Computed values

compound & space group & functional & result & observed \\
\hline
AgBr & P3m1 & HSE06 & theoretical band-gap energy 0.40 eV & AgBr (Fm-3m): band gap = 2.8 eV \\
ReMn3H2 & P-3m1, No. 164 & PBE & crystallographic density Dx 11.51 g/cm³; formation energy ΔEcp relative to the most competing phases 27 meV atom⁻¹; cohesive energy Ec 4.02 eV per atom; DOS(EF) 0.74 per eV per atom & - \\
ThMnCuSi2 & P4_2/mmc, No. 131 & PBE & crystallographic density Dx 8.02 g/cm³; formation energy ΔEcp relative to the most competing phases 36 meV atom⁻¹; cohesive energy Ec 5.13 eV per atom; DOS(EF) 0.47 per eV per atom & - \\
NaSbTeSe & P212121 & r2SCAN+rVV10 & ΔHf -0.62 eV per atom & - \\